Simulation summary

Ni5Sb in Cmmm | r2SCAN | permittivity at 633 nm (ε1) -9.6 | permittivity at 633 nm (ε2) 22
La4Rh2Cu in Cm | r2SCAN | plasma frequency 2.45 eV | rms Fermi velocity 2.93 ×10⁵ m/s | resistivity times mean free path 26.3 ×10⁻¹⁶ Ω m² | lowest plasma frequency 2.26 eV | highest plasma frequency 2.64 eV | resistivity times mean free path along best axis 23.1 ×10⁻¹⁶ Ω m²
Sr3NiIn3Ge2 in P-62m | r2SCAN | field gradient Vzz (Ge) -17.8 ×10²¹ V/m² | field gradient's asymmetry (Ge) 0.00 | quadrupole coupling size (Ge) 84.6 MHz | highest NQR line (Ge) 14.1 MHz
Ag6Au5Bi in Cmmm | r2SCAN | states at the Fermi level per eV per atom of its element (Ag 4d) 0.046 | states at the Fermi level per eV per atom of its element (Au 5d) 0.074 | states at the Fermi level per eV per atom of its element (Bi 6s) 0.033 | states at the Fermi level per eV per atom of its element (Bi 6p) 0.67